compound & case & theory & remark & average effective coordination number of Sc & average Sc–ligand distance in the first coordination shell [Å] & mean QTAIM charge of Sc [e] & closest Sc···Sc contact distance [Å] & distance from the O vacancy to the nearest Sc atom [Å] & average bond vector change in regions remote from the dopants [Å] \\
\hline
a free-standing (001) film of 6 cation layers cut from monoclinic (P21/c) Hf0.5Zr0.5O2 & Hf and Zr in alternate planes, 2×1 cell, bare, doped with 2 Sc for Hf and 1 O vacancy per 53 Å² cell, dopants in the middle layers & r²SCAN+rVV10 & not checked against measurements & 5.5 & 2.095 & 2.09 & 3.56 & 2.14 & 0.14 \\